DFT results

* zinc blende aluminum arsenide, Bi at the As position: HSE06 dNN(Bi–Al) at q = +1 2.64 angstrom, displacement of Bi from the lattice site in charge state +1 0.07 angstrom, dNN(Bi–Al) at q = 0 2.62 angstrom, displacement of Bi from the lattice site in charge state 0 0.00 angstrom
* ordered Ga₀.₂₅Al₀.₇₅P (space group P4̄3m), Bi at the P position, an ordered alloy: HSE06 dNN(Bi–Al) at q = +1 2.64 angstrom, displacement of Bi from the lattice site in charge state +1 0.10 angstrom, dNN(Bi–Al) at q = 0 2.60 angstrom, displacement of Bi from the lattice site in charge state 0 0.03 angstrom